Simulation summary

Formula, Space group, System, Theory, Remark, Result
In4Al4P7As, Pm, "Ga(In) center (site 3 of 4), substitution level 1/8", PBEsol, -, substitutional energy -0.37 eV
CrAlF6, R-3, -, DD-PBE0, -, calculated largest gap near EF 8.961 eV; calculated ε(lowest unoccupied) − ε(highest occupied) 8.961 eV; largest on-site spin moment 2.874 Bohr magnetons
TiAl, Pmma, "(010) surface, 13.5 Å film", AM05, -, vacuum work function 3.59 eV
Ag6Cu3AlIn2, C2/m, -, MACE-MPA-0 (machine-learned potential), -, mean atomic volume 16.9 A^3/atom
(11-20)-oriented ZrFeSb surface, P63mc, film thickness 10.8 Å, r2SCAN+rVV10, -, vacuum work function 4.04 eV
ordered Cd0.75Hg0.25O, Pmn21, -, r²SCAN, -, a 7.359 Å; b 6.372 Å; cell length c 5.660 Å; density 7.532 g/cc; mean nearest-neighbour distance 2.193 Å; min. internuclear distance 2.179 Å
ZrRhAs, P31m, "neutral Zr vacancy, 27-atom cell, from the pure elements", PBEsol, -, formation energy 2.87 eV
BaSrPdAl, R3m, "(11-20) surface, 8.8 Å film", r2SCAN+D3(BJ), -, electronic density of states near the Fermi level (within about 0.2 eV) 0.907 states/eV per atom
Cs3RbBr4, I4/mmm, "Na substituting for Rb, 1 in 5", HSE06, -, substitutional energy 0.76 eV
Fe4RhPt, F-43m, -, mBEEF, -, electronic density of states near the Fermi level (within about 0.4 eV) 0.635 states/eV per atom; spin polarisation near the Fermi level -41.06 %; largest on-site spin moment 2.837 Bohr magnetons
lithium chloride, -, "(110)-oriented slab, approximately 12 Å thick, with Cu on the outermost Li sites", MS-PBEl, -, calculated smallest valence-to-conduction band gap at the same k-point 3.251 eV
L12 TiPd3, -, "vanadium-for-Ti substitution, substitution level 1/8", HSE06, -, spin polarisation near the Fermi level 6.72 %; largest on-site spin moment 2.051 Bohr magnetons
AgBSe2, -, "Ga(B) center in a sheet, substitution level 1/8", HISS, doubtful, ionization potential (IP) 6.45 eV
ScCoGe, P-62m, -, HSE12s, -, electronic density of states near the Fermi level (within about 0.2 eV) 0.234 states/eV per atom
In5GaSe3S3, P3m1, -, MACE-MPA-0+D3(BJ) (machine-learned potential), -, E_f -0.55 eV/atom
Rb5CuO2Te, P4/mmm, -, r²SCAN, -, a 5.667 Å; cell length c 9.230 Å; density 3.644 g/cc; mean nearest-neighbour distance 2.599 Å; mean Cu–neighbor distance (2 nearest neighbors) 1.795 Å